Simulation summary

Within DFT-r2SCAN, Ti3TaP4 in R3m is found to have an average volume per atom of 15.6 Å3/atom. AgAsSe₂ in R3m, no. 160 was studied in r2SCAN+rVV10, where its computed band gap equals 0.48 eV. When AgAsSe2 (rocksalt (B1), Fm-3m) is measured, the band gap is 0.9 eV.